## Ba6N3H2I (P-3m1, trigonal)
r²SCAN+rVV10 shifted to the HSE06 gap results
calculated blueshift of the absorption onset from the bandgap: 0.29 eV
direct absorption onset at α = 10 μm⁻¹: 2.86 eV
α_dir(589 nm): 0.15 per μm
ideal PCE at 0.5 μm absorber thickness (direct transitions only): 15.4 %

## ThOI (R-3m, rhombohedral)
r²SCAN+rVV10 shifted to the HSE06 gap results
calculated blueshift of the absorption onset from the bandgap: 0.29 eV
direct absorption onset at α = 10 μm⁻¹: 1.31 eV
ideal PCE at 0.5 μm absorber thickness (direct transitions only): 23.0 %

## CsVOBr4 (C2)
r²SCAN+rVV10 shifted to the HSE06 gap results
calculated blueshift of the absorption onset from the bandgap: 0.03 eV
direct absorption onset at α = 10 μm⁻¹: 2.37 eV
α_dir(589 nm): 2.2 per μm
ideal PCE at 0.5 μm absorber thickness (direct transitions only): 23.5 %

## IrAsTe (P2_1/c, monoclinic)
r²SCAN shifted to the HSE06 gap results
calculated blueshift of the absorption onset from the bandgap: 1.07 eV
direct absorption onset at α = 10 μm⁻¹: 2.03 eV
α_dir(589 nm): 15 per μm
ideal PCE at 0.5 μm absorber thickness (direct transitions only): 9.5 %

## NaReH2Cl8 (P-1, triclinic)
r²SCAN+rVV10 shifted to the HSE06 gap results
calculated blueshift of the absorption onset from the bandgap: 0.00 eV
direct absorption onset at α = 10 μm⁻¹: 0.92 eV
α_dir(589 nm): 0.92 per μm
ideal PCE at 0.5 μm absorber thickness (direct transitions only): 21.3 %

## Tl2DyBiS4 (P2/m, monoclinic)
r²SCAN+rVV10 shifted to the HSE06 gap results
remark: 4f levels left out
calculated blueshift of the absorption onset from the bandgap: 0.64 eV
direct absorption onset at α = 10 μm⁻¹: 2.65 eV
α_dir(589 nm): 2.7 per μm
ideal PCE at 0.5 μm absorber thickness (direct transitions only): 15.4 %

## NaBiS2 (R-3m)
r²SCAN shifted to the HSE06 gap + SOC results
calculated blueshift of the absorption onset from the bandgap: 0.20 eV
direct absorption onset at α = 10 μm⁻¹: 2.18 eV
α_dir(589 nm): 6.7 per μm
ideal PCE at 0.5 μm absorber thickness (direct transitions only): 24.8 %

## C11H9Cl2N3O4 (P-1, triclinic)
r²SCAN+rVV10 shifted to the HSE06 gap results
calculated blueshift of the absorption onset from the bandgap: 0.11 eV
direct absorption onset at α = 10 μm⁻¹: 2.23 eV
α_dir(589 nm): 0.13 per μm
ideal PCE at 0.5 μm absorber thickness (direct transitions only): 16.9 %

## Rb3TbSb2Te6 (C2/m, monoclinic)
r²SCAN+rVV10 shifted to the HSE06 gap results
remark: 4f levels left out
calculated blueshift of the absorption onset from the bandgap: 0.17 eV
direct absorption onset at α = 10 μm⁻¹: 2.10 eV
ideal PCE at 0.5 μm absorber thickness (direct transitions only): 19.8 %

## CsAu3Se2 (P-3m1)
r²SCAN shifted to the HSE06 gap + SOC results
calculated blueshift of the absorption onset from the bandgap: 0.14 eV
direct absorption onset at α = 10 μm⁻¹: 2.83 eV
α_dir(589 nm): 0.00 per μm
ideal PCE at 0.5 μm absorber thickness (direct transitions only): 13.5 %

## CdRhPuO6 (P-31c, trigonal)
r²SCAN shifted to the HSE06 gap results
calculated blueshift of the absorption onset from the bandgap: 0.10 eV
direct absorption onset at α = 10 μm⁻¹: 1.82 eV
α_dir(589 nm): 16 per μm
ideal PCE at 0.5 μm absorber thickness (direct transitions only): 25.5 %

## LaZn3As3 (P6_3/m, hexagonal)
r²SCAN+rVV10 shifted to the HSE06 gap results
calculated blueshift of the absorption onset from the bandgap: 0.37 eV
direct absorption onset at α = 10 μm⁻¹: 1.66 eV
α_dir(589 nm): 13 per μm
ideal PCE at 0.5 μm absorber thickness (direct transitions only): 20.5 %